Calculated properties

Compound, Symmetry, Case, Functional, Remark, DSS [MHz], Magnitude of the zero-field splitting parameter E (spin-spin contribution only) [MHz]
bixbyite indium oxide, -, "complex formed by a N substitutional on O and a Mg substitutional on In, charge +2, spin 1, on the In site with 6 O at a mean 2.19 Å, about C1 symmetry", DD-PBE0 on HSE06 geometries, such values missed their lab check; not corrected for spin contamination, 35324, 230
carbon, "Fd-3m, #227", "complex formed by O at a substitutional site and Mg at a substitutional site, charge 0, spin 1, about Cs symmetry", PBEsol on HSE06 geometries, such values missed their lab check; the ground state is unsure; not corrected for spin contamination, -2315, 199
sapphire (alumina), -, "complex formed by a F substitutional on O and a C substitutional on O, charge +1, spin 1, about C1 symmetry", r²SCAN on HSE06 geometries, such values missed their lab check; the ground state is unsure; not corrected for spin contamination, 21641, 150
zinc-blende silicon carbide, -, "complex formed by a missing Si atom and a B substitutional on Si, 3C polytype, charge -1, spin 1, about Cs symmetry", DD-PBE0 on HSE06 geometries, such values missed their lab check; the ground state is unsure; may be spin-contaminated; not corrected for spin contamination; values under 150 MHz may be the supercell's, 4308, 41
zirconium silicate, "I4_1/amd, #141", "complex formed by a N substitutional on O and a La substitutional on Zr, charge 0, spin 1, about Cs symmetry", r²SCAN on HSE06 geometries, such values missed their lab check; the ground state is unsure; not corrected for spin contamination, 44295, 403
α-quartz SiO2, P3221, "Hf on Si's site next to N on O's site, charge +1, spin 1, about C1 symmetry", HSE, such values missed their lab check; not corrected for spin contamination, 51490, 153